DFT results

Compound, System, Theory, Shortest Zn–Co interatomic distance involving the solute [Å], Shortest Zn–Si interatomic distance involving the solute [Å], Atomic volume of the Zn solute (Voronoi) [Å³]
substitutional Zn on Si sites at the Σ11 (113)[1-10] symmetric tilt grain boundary of fluorite-type CoSi2, "solute at its minimum-energy site, area per solute 0.94 nm²", DFT-r2SCAN, 2.46, 2.50, 14.7